Simulation summary

At the HSE06@PBE level, Cd3HgZn2Se6 in P3m1, #156 (ε_biax = -0.75% in the (0001) plane) shows a theoretical direct gap Eg,dir of 0.916 eV.
At the LDA level, a sheet of Sn2Cd2P2IBr shows a theoretical direct gap Eg,dir of 0.962 eV.
According to r²SCAN, Zn4InScO7 in P63/mmc, #194 (ε_biax = +3% in the (0001) plane) has a theoretical direct gap Eg,dir of 1.697 eV.
At the HSE06 level, 2H-AuAlO2 in P63/mmc shows a theoretical direct gap Eg,dir of 2.751 eV.
At the HSE06+D3(BJ) level, Y2Sc3AlN6 in C2/m, #12 shows a theoretical direct gap Eg,dir of 2.200 eV.
At the HSE06@PBE level, ordered Hf0.75Zr0.25S2 in Amm2, #38 shows a theoretical direct gap Eg,dir of 1.764 eV.
According to LDA, PbTiO3 in Amm2 has a theoretical direct gap Eg,dir of 2.291 eV.
According to HSE06, antifluorite Mg2Ge in Fm-3m has a theoretical direct gap Eg,dir of 1.606 eV. In experiments on it, the smallest direct gap is 1.6 eV (fluorite, Γ15 to Γ1 transition, from optical spectra).
According to PBE+D3, moissanite-6H (SiC) (initial symmetry P63mc) has a theoretical direct gap Eg,dir of 3.138 eV. As measured, SiC (cubic, F-43m) has a smallest direct gap of 6.0 eV (300 K).
According to r²SCAN, Li2BiNbO6 in R3 has a theoretical direct gap Eg,dir of 1.937 eV.
According to SCAN, a 2D sheet of ordered CdS0.5Se0.5 has a theoretical direct gap Eg,dir of 2.218 eV.
According to PBEsol0, LaBrCl2 in Pm, #6 has a theoretical direct gap Eg,dir of 5.868 eV.